First-principles data

| formula | space group | functional | result |
|---|---|---|---|
| Mn2 Na3 O6 Sb1 | C2/m | DFT (r2SCAN) | magnetic moment 0.0 μB per atom |
| Mg7 Zn1 | C2/m | DFT (r2SCAN) | atomic volume 21 Å³ per atom |